Computed values

[r²SCAN+rVV10] fluorinated m-HfO2(-111) (18.3 F/nm²) with adsorbed GaCl3, 0.76 intact molecules per nm² (remark: the surface is metastable, as it has a lower form; a bond of the surface opens): shortest interfacial Cl-Hf bond, adsorbate Cl to substrate Hf = 2.80 Å, shortest interfacial Ga-F bond, adsorbate Ga to substrate F = 1.97 Å, maximum adsorption-induced Ga–Cl bond length change = 0.140 Å